We ran r2SCAN+U+rVV10 on Cr1 F1 O1 in Pmn21 and found that its K0 is 177 GPa.
When garnet-type Co3Al2Si3O12 is calculated with derived from the RPA on the spins' coupling (on r2SCAN+U's orbitals) (remark: too small to rank the orders), the RPA stabilization energy of the lowest antiferro- or ferrimagnetic order over FM is 1 meV per magnetic atom.
When Ca1 Ge1 Te2 in Pm is calculated with DFT-r2SCAN, the net magnetic moment μ is 0.00 Bohr magnetons per atom.
When Al1 Si3 Ti2 in Amm2 is calculated with DFT-r2SCAN, the net magnetic moment μ is 0.00 Bohr magnetons per atom.